Formula, Symmetry, Case, Method, Result
WHg2O4(010) surface, C2/c, -, DFT (r2SCAN), E_surf 0.28 J/m2
VNbTiO6, Pc, -, DFT (r2SCAN), E_form -3.00 eV/atom
Mo7La7O30, R-3, temperature: 300, Boltzmann equation in r²SCAN+U, "mean fractional linewidth ⟨Γ/ω⟩ at room temperature from the r2SCAN+U phonon Boltzmann equation 2.49 %; proportion of κ_lat due to intermode phonon tunnelling at room temperature (Boltzmann transport, r²SCAN+U) 22.61 %"
YZr2N3, P4/nmm, (001) surface, DFT (r2SCAN), E_surf 1.04 J/m2